Calculated properties

an O vacancy with added S near the interface of amorphous Al2O3 on amorphous In3GaZn2O8, 0.4 Å into the amorphous In3GaZn2O8 from interface 1 / TASK (remark: one site in one model; the glass itself may hold the carrier; includes a wider rearrangement of the stack; the same calculation in HSE06 missed its lab check) / (+2/0) charge transition level above the a-In$_{3}$GaZn$_{2}$O$_{8}$ VBM: 0.69 eV